At the HSE06 hybrid DFT level, a Re_Al center in ordered Sc0.125Al0.875N (Cm) (ordered alloy, Wyckoff position 2a, coordinated by 4 N at an average distance of 1.91 Å) shows a minimum Re–N interatomic distance in charge state +4 of 1.80 angstrom, a Re displacement from the ideal lattice site, charge state +4 of 0.04 angstrom, a minimum Re–N interatomic distance in charge state +3 of 1.85 angstrom, a Re displacement from the ideal lattice site, charge state +3 of 0.11 angstrom, a minimum Re–N interatomic distance in charge state +2 of 1.88 angstrom and a Re displacement from the ideal lattice site, charge state +2 of 0.26 angstrom.